Calculated properties

Crystal  Symmetry  Case  Functional  dNN(B–S) at q = +3 [Å]  dNN(B–S) at q = +1 [Å]  dNN(B–S) at q = 0 [Å]  dNN(B–S) at q = -1 [Å]
zinc-blende ZnS  F-43m  interstitial B  DD-RSH-CAM  1.82  1.65  1.71  1.78